formula & symmetry & case & method & remark & result \\
\hline
m-ZrO2 & - & point defect Mn_Zr, total magnetization (μB): 1 for q = +2, 2 for q = +1 & DFT-HSE06 & the spin is unsure; may be a broken-symmetry spin state; a real capture probably passes through an excited state; the host also self-traps holes; such barriers missed their lab check, and real ones can be far lower & classical capture barrier from the configuration-coordinate curves (hole capture at charge +1) 0.08 eV; Marcus capture barrier (hole capture at charge +1) 0.08 eV \\
4H-SiC & P63mc & P on C's site next to Sc on Si's site, on the quasi-cubic site of C and the quasi-cubic site of Si, net spin 1 μB at charge +1 and 0 μB at charge 0 & DFT-r2SCAN & such barriers missed their lab check, and real ones can be far lower & classical capture barrier from the configuration-coordinate curves (hole capture at charge 0) 0.02 eV; Marcus capture barrier (hole capture at charge 0) 0.03 eV \\